Relaxed structures from a DFT study of Na on Zn's site at the Se core of the 30° Shockley partial in ZnSe (F-43m)

They can include metastable forms and reference structures, such as a clean host or a free molecule. Learned potentials proposed many of the starting structures, and made any amorphous part.

The defect in the dipole's cell (NaSe288Zn287, net moment 1 μB), relaxed in r2SCAN:
576
Lattice="21.4935 -19.6491 0.9503 20.2659 19.6491 -1.1305 0 0 16.0278" pbc="T T T"
Zn 27.239 10.253 -0.521
Se 27.237 12.681 -0.482
Se 15.698 6.119 -0.377
Zn 24.956 6.972 -0.411
Se 17.994 9.389 -0.378
Se 24.94 9.411 -0.429
Zn 13.331 10.19 -0.439
Zn 20.303 10.208 -0.376
Se 13.358 12.672 -0.439
Se 20.316 12.663 -0.353
Zn 15.688 13.464 -0.364
Zn 22.63 13.496 -0.384
Zn 22.726 3.685 -0.264
Se 22.668 6.13 -0.349
Zn 17.998 6.926 -0.345
Se 22.666 15.945 -0.313
Zn 18.077 16.758 -0.268
Se 20.447 2.853 -0.241
Se 25.247 -0.425 -0.066
Zn 20.596 0.407 -0.084
Zn 13.69 0.453 -0.076
Zn 27.489 0.465 -0.09
Se 11.423 -0.427 0.016
Se 16.16 -3.698 0.144
Se 23.119 -3.684 0.095
Zn 18.445 -2.861 0.083
Zn 25.426 -2.884 0.122
Se 30.204 -3.62 0.23
Se 13.919 -6.968 0.331
Zn 30.186 -6.126 0.321
Zn 11.536 -2.836 0.29
Zn 9.292 -6.161 0.534
Se 9.271 -3.744 0.599
Zn 32.556 -2.915 0.572
Se 37.234 -3.717 0.66
Zn 4.722 -2.858 0.756
Se 39.693 -0.428 0.809
Se 4.827 -0.409 0.892
Se 32.77 -0.416 0.855
Zn 9.22 0.312 0.943
Zn 37.415 0.414 0.857
Zn 2.553 0.426 0.966
Se 37.578 2.862 1.058
Zn 5.1 3.672 1.189
Zn 33.084 3.793 1.201
Se 9.488 2.699 1.262
Se 33.069 6.208 1.269
Zn 30.742 0.668 1.4
Zn 7.529 6.893 1.382
Se 30.756 3.033 1.453
Se 12.166 6.191 1.502
Zn 28.413 7.028 1.459
Se 28.41 9.45 1.47
Zn 26.079 13.49 1.536
Se 26.134 6.158 1.589
Zn 14.463 6.918 1.6
Se 14.514 9.402 1.569
Se 21.468 9.393 1.626
Zn 16.826 10.2 1.622
Zn 23.771 10.221 1.582
Se 16.848 12.665 1.64
Se 23.77 12.663 1.61
Se 16.963 2.857 1.731
Se 23.905 2.855 1.747
Zn 19.25 3.666 1.749
Zn 26.162 3.724 1.664
Se 19.191 6.121 1.664
Zn 21.487 6.942 1.654
Zn 19.168 13.48 1.656
Se 19.214 15.938 1.728
Zn 21.54 16.775 1.705
Na 12.036 3.433 1.78
Se 21.78 -0.421 1.934
Se 28.708 -0.407 1.938
Zn 17.123 0.414 1.915
Zn 24.058 0.412 1.918
Se 14.855 -0.427 1.954
Se 24.23 -16.771 2.102
Zn 19.637 -15.947 2.131
Se 19.626 -3.684 2.094
Se 26.639 -3.675 2.146
Zn 14.971 -2.858 2.133
Zn 21.924 -2.87 2.083
Se 19.703 -13.496 2.205
Se 26.662 -13.509 2.216
Zn 22.029 -12.674 2.184
Se 22.044 -10.217 2.206
Zn 17.418 -9.393 2.245
Zn 24.369 -9.412 2.221
Se 17.386 -6.953 2.225
Se 24.357 -6.946 2.188
Zn 26.677 -6.152 2.233
Zn 19.69 -6.131 2.176
Zn 28.96 -2.895 2.191
Zn 15.125 -12.643 2.29
Se 29.021 -10.258 2.309
Se 15.106 -10.212 2.326
Se 31.351 -6.938 2.345
Zn 12.748 -6.135 2.334
Se 12.696 -3.715 2.282
Zn 31.342 -9.434 2.395
Zn 10.461 -9.394 2.478
Se 10.447 -6.972 2.523
Zn 33.69 -6.179 2.511
Se 33.735 -3.694 2.579
Zn 8.126 -2.899 2.625
Se 5.815 -3.73 2.744
Zn 36.09 -2.903 2.668
Se 36.237 -0.435 2.847
Zn 40.86 0.417 2.822
Se 8.228 -0.536 2.923
Zn 6.019 0.373 2.931
Zn 33.993 0.461 2.88
Se 1.382 -0.416 2.955
Zn 36.476 3.716 3.074
Se 6.186 2.833 3.222
Se 34.151 2.887 3.184
Zn 8.583 3.5 3.335
Zn 31.912 7.022 3.29
Se 8.679 6.032 3.388
Se 29.593 6.232 3.449
Zn 29.556 3.826 3.472
Zn 11.008 6.917 3.474
Se 10.994 9.412 3.475
Zn 27.239 10.251 3.487
Se 27.236 12.677 3.526
Se 15.696 6.105 3.614
Zn 24.957 6.972 3.597
Se 17.994 9.386 3.628
Se 24.939 9.41 3.579
Zn 13.328 10.183 3.559
Zn 20.302 10.206 3.632
Se 13.356 12.666 3.571
Zn 15.686 13.462 3.643
Zn 22.63 13.492 3.625
Se 27.337 2.889 3.672
Zn 22.729 3.685 3.742
Se 22.669 6.131 3.659
Zn 17.994 6.922 3.658
Se 20.316 12.661 3.655
Se 22.664 15.941 3.698
Zn 18.076 16.759 3.74
Se 20.45 2.854 3.768
Zn 15.818 3.635 3.772
Se 11.454 -0.52 3.929
Se 18.316 -0.419 3.933
Se 25.246 -0.426 3.938
Zn 20.597 0.408 3.923
Zn 27.488 0.464 3.916
Se 13.619 2.716 3.856
Zn 13.709 0.316 4.02
Se 20.76 -16.779 4.127
Zn 23.094 -15.949 4.11
Se 16.152 -3.693 4.144
Se 23.118 -3.684 4.099
Zn 18.44 -2.863 4.088
Zn 25.426 -2.884 4.128
Se 23.172 -13.491 4.184
Zn 18.568 -12.667 4.216
Zn 25.509 -12.688 4.211
Se 18.57 -10.22 4.243
Se 25.531 -10.218 4.229
Zn 20.886 -9.402 4.21
Se 20.863 -6.949 4.182
Zn 16.214 -6.13 4.227
Zn 23.175 -6.143 4.183
Se 30.203 -3.619 4.238
Se 16.247 -13.492 4.282
Zn 13.944 -9.392 4.337
Zn 27.864 -9.424 4.292
Se 13.914 -6.963 4.33
Se 27.864 -6.94 4.251
Zn 30.186 -6.125 4.329
Zn 11.559 -2.871 4.329
Se 11.629 -10.205 4.464
Zn 9.287 -6.16 4.551
Se 9.273 -3.75 4.614
Zn 32.556 -2.915 4.58
Se 37.233 -3.718 4.668
Zn 4.719 -2.867 4.772
Se 39.694 -0.428 4.817
Se 4.8 -0.418 4.914
Se 32.769 -0.417 4.862
Zn 37.415 0.413 4.865
Zn 2.534 0.427 4.974
Se 37.579 2.862 5.065
Zn 5.066 3.686 5.207
Zn 33.082 3.794 5.208
Se 33.068 6.208 5.276
Zn 7.519 6.909 5.348
Zn 30.74 0.668 5.406
Se 9.918 2.797 5.4
Se 30.755 3.033 5.459
Se 12.185 6.088 5.521
Zn 28.413 7.026 5.467
Se 28.41 9.447 5.478
Zn 26.094 13.509 5.543
Zn 12.269 3.6 5.628
Se 26.135 6.157 5.597
Zn 14.502 6.892 5.599
Se 14.499 9.373 5.573
Se 21.472 9.399 5.635
Zn 16.816 10.184 5.625
Zn 23.776 10.23 5.59
Se 16.841 12.652 5.646
Se 23.782 12.674 5.618
Zn 26.164 3.724 5.671
Se 19.195 6.125 5.671
Zn 21.491 6.949 5.661
Zn 19.161 13.473 5.663
Se 19.21 15.932 5.735
Zn 21.535 16.774 5.713
Zn 10.29 0.349 5.801
Se 17.028 2.843 5.79
Se 23.906 2.856 5.755
Zn 19.301 3.672 5.782
Se 21.783 -0.422 5.94
Se 28.707 -0.407 5.944
Zn 17.161 0.399 5.938
Zn 24.061 0.413 5.924
Se 14.905 -0.48 6.024
Se 24.213 -16.77 6.121
Zn 19.638 -15.947 6.14
Se 19.626 -3.685 6.098
Zn 21.925 -2.872 6.088
Se 19.703 -13.497 6.212
Se 26.654 -13.498 6.22
Zn 22.029 -12.674 6.192
Se 22.043 -10.217 6.213
Zn 17.416 -9.392 6.25
Zn 24.367 -9.412 6.227
Se 17.384 -6.952 6.229
Se 24.355 -6.947 6.195
Zn 26.676 -6.154 6.242
Zn 19.689 -6.133 6.181
Se 26.639 -3.676 6.152
Zn 15.002 -2.905 6.173
Zn 28.959 -2.895 6.198
Zn 15.124 -12.641 6.296
Se 29.015 -10.251 6.307
Se 15.103 -10.21 6.331
Se 12.719 -3.742 6.307
Zn 31.334 -9.428 6.409
Se 31.349 -6.937 6.356
Zn 12.755 -6.162 6.35
Zn 10.462 -9.405 6.486
Se 10.45 -6.985 6.53
Zn 33.689 -6.181 6.519
Se 33.734 -3.696 6.587
Zn 8.166 -2.865 6.64
Zn 36.088 -2.905 6.675
Se 5.848 -3.704 6.751
Zn 40.857 0.417 6.834
Se 8.215 -0.438 6.857
Se 36.235 -0.436 6.853
Zn 5.978 0.456 6.901
Zn 33.991 0.461 6.887
Se 1.378 -0.417 6.969
Zn 36.472 3.717 7.079
Se 6.277 2.89 7.188
Se 34.148 2.887 7.19
Zn 8.685 3.644 7.329
Zn 31.913 7.02 7.299
Se 8.667 6.117 7.382
Zn 29.558 3.825 7.479
Se 29.594 6.232 7.456
Zn 11.012 6.887 7.507
Se 11.006 9.381 7.47
Zn 27.241 10.255 7.494
Se 27.24 12.683 7.533
Se 15.692 6.111 7.631
Zn 24.959 6.975 7.604
Se 17.988 9.383 7.635
Se 24.941 9.413 7.586
Zn 13.332 10.175 7.569
Zn 20.299 10.205 7.639
Se 13.355 12.656 7.577
Zn 22.63 13.495 7.63
Se 13.465 2.83 7.698
Se 27.34 2.889 7.679
Zn 15.768 3.65 7.735
Se 22.671 6.132 7.667
Zn 18.002 6.921 7.666
Se 20.315 12.661 7.661
Zn 15.684 13.456 7.65
Se 22.671 15.945 7.701
Zn 18.072 16.754 7.746
Se 20.472 2.849 7.795
Zn 22.747 3.688 7.759
Se 25.247 -0.425 7.945
Zn 20.616 0.402 7.938
Zn 27.489 0.465 7.922
Se 11.468 -0.465 7.968
Se 18.338 -0.428 7.958
Zn 13.718 0.403 7.983
Se 20.757 -16.779 8.139
Zn 23.089 -15.946 8.13
Se 23.118 -3.684 8.105
Zn 18.457 -2.872 8.103
Zn 25.425 -2.883 8.133
Se 23.172 -13.489 8.194
Zn 18.565 -12.666 8.221
Zn 25.511 -12.686 8.223
Se 18.567 -10.22 8.248
Se 25.527 -10.218 8.238
Zn 20.883 -9.401 8.214
Se 20.861 -6.949 8.188
Zn 16.223 -6.148 8.244
Zn 23.173 -6.142 8.188
Se 16.173 -3.713 8.177
Se 30.201 -3.62 8.246
Se 16.245 -13.492 8.288
Zn 13.946 -9.399 8.349
Zn 27.863 -9.436 8.303
Se 13.92 -6.971 8.348
Se 27.863 -6.948 8.259
Zn 30.182 -6.125 8.339
Zn 11.551 -2.873 8.301
Se 11.63 -10.207 8.474
Zn 9.294 -6.163 8.549
Se 9.28 -3.744 8.614
Zn 32.555 -2.916 8.588
Se 37.23 -3.724 8.675
Zn 4.726 -2.855 8.769
Se 39.686 -0.432 8.822
Se 4.829 -0.404 8.902
Se 32.77 -0.418 8.87
Zn 37.41 0.412 8.871
Zn 9.401 0.335 9.002
Zn 2.553 0.43 8.978
Se 37.571 2.861 9.071
Zn 5.125 3.68 9.199
Zn 33.083 3.793 9.216
Se 33.069 6.207 9.284
Zn 30.742 0.668 9.415
Se 9.812 2.784 9.355
Zn 7.522 6.898 9.399
Se 30.756 3.033 9.467
Se 12.161 6.054 9.541
Zn 28.415 7.029 9.473
Se 28.412 9.451 9.484
Zn 12.18 3.551 9.625
Se 26.137 6.159 9.604
Zn 14.481 6.876 9.624
Se 14.491 9.358 9.584
Se 21.466 9.393 9.64
Zn 16.81 10.175 9.636
Zn 23.771 10.224 9.596
Se 23.774 12.667 9.624
Zn 26.084 13.501 9.55
Zn 26.173 3.726 9.681
Se 19.188 6.119 9.679
Zn 21.488 6.942 9.668
Se 16.838 12.644 9.653
Zn 19.159 13.469 9.669
Se 19.209 15.929 9.74
Zn 21.535 16.771 9.715
Se 16.969 2.845 9.759
Se 23.918 2.854 9.767
Zn 19.26 3.666 9.772
Zn 17.151 0.399 9.94
Zn 24.068 0.411 9.935
Se 14.878 -0.436 9.992
Se 21.793 -0.426 9.955
Se 28.707 -0.404 9.951
Se 24.252 -16.767 10.115
Zn 19.626 -15.945 10.144
Se 19.635 -3.69 10.114
Zn 21.933 -2.875 10.1
Se 19.698 -13.495 10.218
Se 26.66 -13.503 10.229
Zn 22.022 -12.669 10.196
Se 22.039 -10.213 10.219
Zn 24.361 -9.405 10.232
Se 17.391 -6.96 10.244
Se 24.352 -6.942 10.2
Zn 19.695 -6.138 10.192
Zn 26.673 -6.149 10.244
Se 26.637 -3.673 10.158
Zn 14.98 -2.876 10.161
Zn 28.958 -2.891 10.204
Zn 15.125 -12.643 10.305
Se 29.017 -10.259 10.321
Se 15.106 -10.213 10.342
Zn 17.42 -9.399 10.261
Se 12.701 -3.713 10.308
Zn 31.339 -9.446 10.408
Se 31.351 -6.951 10.357
Zn 12.752 -6.136 10.352
Zn 10.463 -9.394 10.492
Se 10.45 -6.972 10.537
Zn 33.688 -6.186 10.525
Se 33.734 -3.701 10.592
Zn 8.141 -2.866 10.627
Zn 36.087 -2.908 10.682
Se 5.831 -3.716 10.754
Zn 40.854 0.416 10.833
Se 8.247 -0.491 10.905
Se 36.235 -0.439 10.862
Zn 6.022 0.39 10.927
Zn 33.993 0.461 10.895
Se 1.376 -0.419 10.961
Zn 36.474 3.716 11.089
Se 6.264 2.846 11.204
Se 34.15 2.886 11.199
Zn 31.914 7.023 11.305
Zn 8.674 3.513 11.39
Se 8.671 6.039 11.406
Zn 29.56 3.826 11.488
Se 29.594 6.233 11.463
Zn 10.994 6.878 11.531
Se 11 9.375 11.473
Zn 27.239 10.252 11.5
Se 27.235 12.679 11.539
Se 13.427 2.808 11.644
Se 15.685 6.101 11.641
Zn 24.957 6.973 11.61
Se 17.985 9.378 11.643
Se 24.939 9.41 11.592
Zn 13.326 10.171 11.58
Zn 20.296 10.201 11.646
Se 13.353 12.654 11.582
Zn 22.626 13.491 11.637
Se 27.342 2.89 11.69
Zn 15.73 3.634 11.732
Se 22.669 6.13 11.673
Zn 17.994 6.915 11.676
Se 20.312 12.657 11.668
Zn 15.684 13.455 11.657
Se 22.662 15.941 11.707
Se 20.459 2.849 11.78
Zn 22.736 3.685 11.757
Zn 18.074 16.755 11.752
Zn 20.606 0.403 11.941
Zn 27.492 0.466 11.932
Se 11.415 -0.512 11.965
Se 18.326 -0.426 11.957
Se 25.25 -0.426 11.957
Zn 13.646 0.355 11.971
Se 20.755 -16.78 12.134
Zn 23.085 -15.944 12.107
Se 23.122 -3.685 12.118
Zn 18.449 -2.869 12.105
Zn 25.429 -2.885 12.144
Se 23.167 -13.487 12.193
Zn 18.567 -12.668 12.232
Zn 25.501 -12.676 12.22
Se 25.524 -10.209 12.239
Zn 20.886 -9.402 12.227
Se 20.865 -6.95 12.2
Zn 16.218 -6.137 12.245
Zn 23.177 -6.144 12.2
Se 16.161 -3.701 12.164
Se 30.202 -3.617 12.249
Se 16.247 -13.493 12.297
Se 18.57 -10.222 12.26
Zn 27.856 -9.416 12.302
Se 27.861 -6.934 12.26
Zn 30.184 -6.121 12.336
Zn 13.944 -9.39 12.354
Se 13.915 -6.96 12.35
Zn 11.554 -2.866 12.351
Se 11.63 -10.204 12.479
Zn 9.285 -6.155 12.559
Se 9.266 -3.744 12.618
Zn 32.555 -2.915 12.593
Se 37.231 -3.724 12.681
Zn 4.716 -2.865 12.777
Se 39.694 -0.431 12.83
Se 4.799 -0.414 12.903
Se 32.77 -0.417 12.876
Zn 37.416 0.412 12.878
Zn 2.53 0.427 12.975
Se 37.579 2.861 13.078
Zn 5.056 3.694 13.162
Zn 33.084 3.795 13.224
Se 33.068 6.209 13.291
Zn 30.742 0.669 13.423
Se 9.895 2.798 13.448
Zn 7.509 6.928 13.37
Se 30.757 3.034 13.476
Se 12.178 6.099 13.549
Zn 28.413 7.027 13.48
Se 28.41 9.448 13.49
Zn 12.241 3.607 13.638
Se 26.135 6.157 13.61
Zn 14.496 6.897 13.64
Se 14.498 9.377 13.592
Se 21.469 9.394 13.646
Zn 16.816 10.184 13.645
Zn 23.773 10.226 13.603
Se 23.775 12.67 13.631
Zn 26.086 13.502 13.556
Se 16.982 2.848 13.735
Zn 26.164 3.724 13.687
Se 19.19 6.121 13.685
Zn 21.487 6.944 13.674
Se 16.841 12.652 13.66
Zn 19.161 13.474 13.677
Se 19.211 15.933 13.747
Zn 21.535 16.775 13.725
Se 23.906 2.855 13.771
Zn 19.265 3.667 13.763
Zn 10.306 0.355 13.88
Zn 17.129 0.405 13.937
Zn 24.062 0.412 13.94
Se 14.863 -0.452 13.978
Se 21.785 -0.423 13.96
Se 28.709 -0.406 13.96
Se 24.208 -16.769 14.107
Se 19.629 -3.686 14.118
Zn 21.927 -2.872 14.106
Zn 19.638 -15.947 14.151
Se 19.703 -13.497 14.227
Se 26.649 -13.491 14.219
Zn 22.029 -12.675 14.206
Se 22.045 -10.218 14.229
Zn 24.369 -9.412 14.246
Se 17.387 -6.953 14.247
Se 24.357 -6.946 14.212
Zn 19.691 -6.133 14.199
Se 26.64 -3.676 14.169
Zn 14.987 -2.878 14.164
Zn 28.961 -2.895 14.213
Zn 15.124 -12.641 14.311
Se 15.105 -10.21 14.346
Se 29.012 -10.236 14.311
Zn 17.418 -9.393 14.267
Zn 26.677 -6.153 14.257
Se 12.709 -3.727 14.329
Zn 31.334 -9.421 14.401
Se 31.35 -6.931 14.357
Zn 12.751 -6.149 14.367
Zn 10.462 -9.4 14.498
Se 10.447 -6.979 14.54
Zn 33.691 -6.179 14.53
Se 33.736 -3.695 14.598
Zn 8.147 -2.888 14.651
Zn 36.09 -2.904 14.688
Se 5.831 -3.713 14.761
Se 8.175 -0.464 14.812
Zn 40.861 0.416 14.844
Se 36.237 -0.436 14.868
Zn 5.949 0.459 14.907
Zn 33.994 0.461 14.901
Se 1.384 -0.416 14.978
Zn 36.477 3.716 15.094
Se 6.181 2.893 15.161
Se 34.152 2.887 15.205
Zn 8.557 3.665 15.313
Zn 31.912 7.023 15.312
Se 8.662 6.138 15.382
Zn 29.556 3.826 15.494
Se 29.593 6.233 15.47
Zn 11.013 6.941 15.542
Se 10.997 9.431 15.465
Se 13.498 2.833 15.59
Se 27.338 2.889 15.695
Zn 15.744 3.646 15.709
Se 18.315 -0.418 15.957
Se 20.761 -16.78 16.147
Zn 23.095 -15.948 16.131
Se 23.175 -13.491 16.205
Zn 18.568 -12.667 16.238
Zn 25.516 -12.692 16.237
Zn 20.886 -9.402 16.232
Se 20.863 -6.949 16.205
Zn 23.175 -6.143 16.206
Se 16.247 -13.492 16.302
Se 18.57 -10.22 16.265
Se 25.533 -10.222 16.252
Zn 27.868 -9.435 16.321
Se 27.866 -6.946 16.273
Zn 16.217 -6.133 16.252
Zn 13.945 -9.396 16.361
Se 11.629 -10.205 16.487
